Simulation summary

Compound	Symmetry	System	Method	Remark	Result
Te2SeO7	Pmn21, orthorhombic	sheet, 2 layers	DFT (r2SCAN)	-	electron affinity 4.8 eV
CsCuZnSe2	Cmme, orthorhombic	substitutional S impurity at the Se site (S_Se), 6.25% S	GW (G0W0 from PBEsol)	doubtful: differences from other cells or methods may come from unequal k-meshes, smearings or other settings	theoretical widest gap near the Fermi level 2.952 eV; theoretical gap between filled and empty levels 2.952 eV